Computed values

Crystal & Space group & System & Method & Remark & S at carrier concentration 1e+18 cm⁻³ and T = 300 K [μV/K] & S at carrier concentration 1e+19 cm⁻³ and T = 300 K [μV/K] & S at carrier concentration 1e+20 cm⁻³ and T = 300 K [μV/K] & S at carrier concentration 1e+21 cm⁻³ and T = 300 K [μV/K] \\
\hline
TeS2O8 & C2/m & holes & r2SCAN+SOC & The holes are so heavy that they may hop rather than move in bands, which the calculation assumes & 802 & 603 & 405 & 206 \\
RhAs3 & Im-3 & electrons & r2SCAN+SOC & The undoped crystal's own electrons and holes change the coefficient by 10 μV/K or more up to 10²⁰ per cm³ at 300 K, up to 10²⁰ at 600 K and up to 10²⁰ at 900 K, and the second set's often at heavier doping and lower temperature too. Those values, of which some even have their sign reversed, hang on the gap, and on giving electrons and holes the same relaxation time. r2SCAN can close a real gap. HSE06 gives these bands a gap of 0.04 eV & 16 & -120 & -230 & -66 \\